Cs2Ag2Br3Cl3 (Fmm2) by PBE+D3(BJ) -> heat of formation -1.18 eV per atom
wurtzite magnesium oxide, biaxial ε∥ = -1%, (10-10) plane by r2SCAN+D3(BJ) -> energy relative to the unstrained structure 1.268 meV per atom, avg. in-plane stress (+ = tension) -1.423 GPa
TaSTe (R3m) by r2SCAN+rVV10 -> average DOS within approximately ±0.2 eV of the Fermi level 0.925 states/eV per atom, avg. Fermi velocity vF 2.184 10⁵ m/s
Li7Pb2 (Cmmm) by PET-OMAD-S (machine-learned potential) -> heat of formation -0.35 eV per atom